Computed values

According to GGA-PBEsol, Mg2TiSn (P4/mmm) has a DOS near EF (about ±0.2 eV) of 0.614 states/eV per atom, a mean Fermi speed of 3.779 10⁵ m/s, an isotropic shear modulus μ (Hill approximation) of 50.26 GPa, a Hill Young's modulus EH of 122.5 GPa, a C11 of 126.9 GPa and a C12 of 58.59 GPa. At the HSE level, ZrGa₂Al₃ (P4̄m2, #115) shows a DOS near EF (about ±0.2 eV) of 0.263 states/eV per atom. According to GGA-PBEsol, niobium monophosphide (Pnma, #62) (lattice parameters set to WP values) has a DOS near EF (about ±0.2 eV) of 0.326 states/eV per atom. According to GGA-PBEsol, NbTa₂Mo₃ (Amm2, #38) (lattice parameters set to NbW₂Mo₃ values) has a DOS near EF (about ±0.2 eV) of 0.592 states/eV per atom, a direction-averaged ωp of 7.757 eV and an orientation-averaged ρλ product of 6.819 10⁻¹⁶ Ω m². At the r2SCAN+SOC level, RhAlCu₄ (P4/mmm, #123) shows a DOS near EF (about ±0.2 eV) of 0.472 states/eV per atom. At the LDA level, VRh (Cmmm, #65) shows a DOS near EF (about ±0.2 eV) of 0.811 states/eV per atom and a mean Fermi speed of 2.839 10⁵ m/s. At the rMGGAC level, Mg₄AuSn (I422, #97) shows a DOS near EF (about ±0.2 eV) of 0.380 states/eV per atom. According to SCAN+rVV10, PtRh₃ (P4/mmm, #123) (lattice parameters set to PtAu₃ values) has a DOS near EF (about ±0.2 eV) of 1.677 states/eV per atom and a mean Fermi speed of 3.478 10⁵ m/s. According to HSE, Y₃Zn₂Ga (P3̄m1, #164) has a DOS near EF (about ±0.2 eV) of 0.590 states/eV per atom. At the r2SCAN+rVV10 level, BaRhCoP2 (I-4m2) shows a DOS near EF (about ±0.2 eV) of 0.784 states/eV per atom. At the HSE level, Ti4AgZn (P4/mmm) shows a DOS near EF (about ±0.2 eV) of 0.429 states/eV per atom. At the HSE level, Sc₄TiC₄ (I4/m, #87) shows a DOS near EF (about ±0.2 eV) of 0.473 states/eV per atom. At the LAK level, TaRuIrRh (Pmmm, #47) (lattice parameters set to TaRuIrCo values) shows a DOS near EF (about ±0.2 eV) of 0.648 states/eV per atom and a mean Fermi speed of 5.144 10⁵ m/s. According to WC, white tin (elemental tin) (+1.5% axial strain along [100] at fixed cross-section) has a DOS near EF (about ±0.2 eV) of 0.494 states/eV per atom and a mean Fermi speed of 12.37 10⁵ m/s. At the rev-vdW-DF2 level, Fe5Ru (Cmmm) shows a DOS near EF (about ±0.2 eV) of 1.036 states/eV per atom, a spin polarisation near the Fermi level of 33.60 % and a largest single-site spin moment (m_max) of 2.441 μ_B. According to r²SCAN, ordered BaSn₀.₅Ge₀.₅ (Amm2, #38) has a DOS near EF (about ±0.2 eV) of 0.303 states/eV per atom, a mean Fermi speed of 3.121 10⁵ m/s, a direction-averaged ωp of 1.634 eV and an orientation-averaged ρλ product of 85.21 10⁻¹⁶ Ω m². According to GGA-PBEsol, ZrNb₃C₂N₂ (P4/mmm, #123) has a DOS near EF (about ±0.2 eV) of 0.374 states/eV per atom, an isotropic shear modulus μ (Hill approximation) of 192.7 GPa, a Hill Young's modulus EH of 477.7 GPa, a C11 of 684.4 GPa, a C12 of 104.0 GPa and a C13 of 116.4 GPa. According to LDA, L10 VPt (-1% equibiaxial strain in (001)) has a DOS near EF (about ±0.2 eV) of 0.697 states/eV per atom and a mean Fermi speed of 4.675 10⁵ m/s. According to r2SCAN+SOC, MoP (Cmcm) has a DOS near EF (about ±0.2 eV) of 0.554 states/eV per atom and a mean Fermi speed of 5.262 10⁵ m/s. At the HISS level, CaYIr2Ga (Imm2) (+3% shear strain between [001] and [100]) shows a DOS near EF (about ±0.2 eV) of 0.390 states/eV per atom, a total energy per atom referenced to zero strain of 2.638 meV per atom and a shearing stress of 1.403 GPa. At the GGA-PBEsol level, AgCuSb (F4̄3m, #216) (-4.5% equibiaxial strain in (001)) shows a DOS near EF (about ±0.2 eV) of 0.338 states/eV per atom, a mean Fermi speed of 9.441 10⁵ m/s and a half-trace of the in-plane stress tensor (compression negative) of -4.475 GPa. According to GGA-PBEsol, Sr₂PtCoSi₂ (P4̄m2, #115) has a DOS near EF (about ±0.2 eV) of 0.490 states/eV per atom, an isotropic shear modulus μ (Hill approximation) of 30.10 GPa, a Hill Young's modulus EH of 70.68 GPa, a C11 of 112.9 GPa, a C12 of 30.38 GPa and a C13 of 21.18 GPa. At the LDA level, 3R-TaS2 (R3m) shows a DOS near EF (about ±0.2 eV) of 0.762 states/eV per atom and a mean Fermi speed of 2.785 10⁵ m/s. According to r²SCAN, Pd₃In (Pm3̄m, #221) (-0.75% equibiaxial strain in (111)) has a DOS near EF (about ±0.2 eV) of 0.725 states/eV per atom, a mean Fermi speed of 3.877 10⁵ m/s, a total energy per atom referenced to zero strain of 1.542 meV per atom and a half-trace of the in-plane stress tensor (compression negative) of -2.096 GPa.